TASK predicts that Ga2Mg3O6 (#160) ((0001)-plane biaxial strain: -0.8%) has a computed direct gap Eg,dir of 4.626 eV.